First-principles data

Crystal	Symmetry	Case	Theory	Remark	Result
bare Co(0001) versus methylated amorphous SiO2 (a model of SiOCH), with 2.8 Si-CH3 and 1.4 OH per nm²	-	initial uptake of bis(ethylcyclopentadienyl)ruthenium after the inhibitor aniline (100 Pa; a full layer wherever it stays), precursor at 10 Pa	transition-state theory on rev-vdW-DF2//r²SCAN+rVV10 (no better than guessing on published processes)	this method missed its lab check on sticking probabilities; first steps on ideal surfaces, not a film's selectivity; one patch of a glass that a learned potential made; the slab may have a lower form; this approach missed its lab check on selectivity; uptake on Co(0001) may be too high; uptake on SiOCH is rough	log10 of the uptake rate ratio of Co(0001) to SiOCH at 250 °C 11.7; log10 of the uptake rate ratio of Co(0001) to SiOCH at 350 °C 9.1
amorphous 2:1:1 indium-gallium-zinc oxide	-	O atom (neighbours Ga at 1.91 Å (which has 4 O), Zn at 1.96 Å (4 O), In at 2.24 Å (6 O), In at 2.33 Å (6 O); 2.3 Å from the defect) at an O vacancy (charge +2; the missing O was bonded to 1 In and 2 Ga; nearest metals In at 2.0 Å, Ga at 2.6 Å, Ga at 2.7 Å, Zn at 3.1 Å and Zn at 3.3 Å)	HSE06 on r²SCAN geometries	such values missed their lab check; a learned potential made the glass; the sign means little, as η is near 1	¹⁷O QCC (C_Q) 3.64 MHz; EFG tensor asymmetry 0.94
otherwise H-saturated Si(001)(2×1)	-	reaction SiH4(g) → SiH3* + H* (dissociative adsorption) at neighbouring atoms of two dimers in one row (bare Si and bare Si), 2.36 nm² cell	transition-state theory on HSE06-D3(BJ)//r²SCAN+rVV10	r2SCAN+rVV10 missed its lab check on barriers; the saddle may be that of another motion	lg(k/s⁻¹), adsorbed state → TS, at 800 °C 10.8; lg(k/s⁻¹), adsorbed state → TS, at 1000 °C 10.9
amorphous In-Ga-Zn oxide (In:Ga:Zn = 1:1:2)	-	O atom (of a hydroxyl; neighbours Zn at 1.89 Å (which has 4 O), Zn at 1.94 Å (4 O), In at 2.29 Å (6 O); H at 1.002 Å; 1.0 Å from the defect) at interstitial H (charge -1; as a hydroxyl; nearest metals Zn at 2.6 Å, Zn at 2.6 Å, Ga at 2.6 Å, Ga at 2.6 Å and In at 2.9 Å)	r²SCAN ΔSCF	a learned potential made the glass; metals trap two of the electrons, and in HSE06 such forms are almost never as stable as charge +1; includes a lasting rearrangement of the glass; without the cell's charged background, about 0.2 eV higher per unit of positive charge	XPS chemical shift ΔE<sub>b</sub> of the O 1s level relative to its mean in the defect-free film 1.17 eV
polar orthorhombic (Pca21) HfO<sub>2</sub> with 6.25% Ce on the cation sites, the dopants filling adjacent cation planes in turn, normal to the b axis	-	stress-free, Hf30Ce2O64 cell, uniform polarization reversal through the tetragonal structure	r²SCAN+rVV10	not checked against measurements	polarization reversal barrier 74.4 meV per formula unit; total energy change on polarization reversal with the dopant configuration frozen -0.1 meV per formula unit; spontaneous polarization P<sub>s</sub> (half the switched charge along c) 52.0 μC cm⁻²
Σ9 (114)[1-10] symmetric tilt grain boundary in bcc W	-	pulled along its normal at 0 K with the lateral lattice held, 34-site bicrystal 4.5 Å across at its narrowest with boundaries 13 Å apart, 450 eV cutoff, strain counted from the clean bicrystal's length	r2SCAN	-	distance between the W-W neighbours that the load stretches most (at 0% strain) 3.18 Å; maximum void radius (center to nearest nucleus) at 0% strain 2.2 Å
amorphous In-Ga-Zn oxide (In:Ga:Zn = 4:1:1)	-	O atom (of a hydroxyl; neighbours Zn at 2.05 Å (which has 4 O), In at 2.16 Å (6 O), In at 2.16 Å (6 O); H at 1.015 Å; 1.01 Å from the defect) at interstitial H (charge +1; as a hydroxyl; nearest metals Zn at 2.2 Å, Zn at 2.3 Å, In at 2.7 Å, In at 2.7 Å and In at 2.8 Å)	r2SCAN	such values missed their lab check; a learned potential made the glass; includes a lasting rearrangement of the glass	¹⁷O QCC (C_Q) -3.78 MHz; EFG tensor asymmetry 0.27
isolated neutral Mn–Pb atom pair	-	lowest electronic state found, relative to the separate atoms	scalar-relativistic r²SCAN	not checked against measurements	interaction energy at a separation of 0.8 Å 471.2 eV; interaction energy at a separation of 0.9 Å 294.8 eV
monoclinic zirconium dioxide	P2<sub>1</sub>/c, No. 14	Si<sub>Zr</sub> defect, charge 0, C1 symmetry, local vibrational mode: the 3rd highest of 3	HSE06 at r²SCAN's lattice	its lab check passed, but had no case like this; the structure may be metastable in r2SCAN; may lie within the host's longitudinal optical band	harmonic wavenumber 852 cm-1
TiAl3	I4/mmm	Pd on Ti's site	r2SCAN	-	Bader charge on Pd -1.74 e; Pd site moment, m(Pd) 0.0 μ_B; defect relaxation volume -2.0 Å³; d<sub>min</sub>(Pd-Al) 2.66 Å
AlCl2I/γ-TiAl(110) (Al-terminated)	-	-	detailed balance with unit sticking on rev-vdW-DF2	this method missed its lab check on binding energies; some starts fell apart, so it may be short-lived	log₁₀ of the desorption rate coefficient in s⁻¹ at 200 °C -4.4; log₁₀ of the desorption rate coefficient in s⁻¹ at 300 °C -0.7; log₁₀ of the desorption rate coefficient in s⁻¹ at 400 °C 1.9
lone Au adatom at a square-microfaceted A step on Ni(111)	-	-	r²SCAN+rVV10	this method missed its lab check on barriers	terrace hopping barrier, upper terrace 0.096 eV; barrier to adatom hopping along the ascending step edge, on the lower terrace side 0.338 eV; energy barrier for an adatom at the upper step edge to hop down to the lower terrace 0.443 eV; Ehrlich–Schwoebel barrier for hopping (step-descent saddle energy minus terrace saddle energy) 0.339 eV; downhill exchange barrier at the step, from the upper edge 0.550 eV; E<sub>ES</sub> (exchange), descent saddle relative to terrace saddle 0.447 eV
clean Mo(110) surface	-	reaction C3H7Si* → C3H7* + Si* at a full inhibitor layer of trichloro(propyl)silane (bound by Si(nPr)Cl3 → SiC3H7* + 3 Cl*; 2.0 per nm²), 1.54 nm² cell	transition-state theory on rev-vdW-DF2//r²SCAN+rVV10	r2SCAN+rVV10 missed its lab check on layers' densities and losses; other bonds change too; the product can fall back, so it assumes a further step that takes 1 s; the products may lie far above their lowest places	log10 of net reaction events per site per second at 150 °C, disregarding competing reactions -15.5; log10 of net reaction events per site per second at 250 °C, disregarding competing reactions -12.5; log10 of net reaction events per site per second at 350 °C, disregarding competing reactions -10.5; log10 of net reaction events per site per second at 450 °C, disregarding competing reactions -9.1
reaction Ru(CH3CH)Cp(CO)2* → RuCp(CO)2* + CH3CH* on Ru(10-11)	-	-	r²SCAN+rVV10//rev-vdW-DF2	this method puts whole depositions too far uphill	ΔE of reaction with adsorbates at infinite separation -0.78 eV
O vacancy close to the SiO<sub>2</sub>/Al<sub>0.25</sub>Ga<sub>0.75</sub>N interface for the two polar orientations of Al<sub>0.25</sub>Ga<sub>0.75</sub>N	-	1.0 Å into the amorphous SiO2 from interface 1, the metal face, (0001), of Al0.25Ga0.75N against SiO2, total charge 0, reaction: the O vacancy + H2 → 2 H on its cations	r²SCAN+rVV10	one path at one site in one model; not checked against measurements	reverse reaction barrier 1.31 eV
SiC	P63mc	recoiling Si atom, 4H polytype, on one of the polytype's inequivalent sites, bonded to 4 C, 192-atom cell at 0 K, kicked along [0.71 0.07 -0.78 1], 22° from pointing at a bonded neighbour, on a line that passes 0.7 Å from the C atom 1.8 Å ahead, one trajectory after a recoil of 67.5 eV	r²SCAN molecular dynamics	-	displacement of the primary knock-on atom from its lattice site at 3.67 fs 0.77 Å; displacement of the primary knock-on atom from its lattice site at 5.32 fs 1.06 Å; displacement of the primary knock-on atom from its lattice site at 7.17 fs 1.33 Å; displacement of the primary knock-on atom from its lattice site at 11.22 fs 1.84 Å; displacement of the primary knock-on atom from its lattice site at 16.64 fs 2.44 Å; displacement of the primary knock-on atom from its lattice site at 24.56 fs 3.11 Å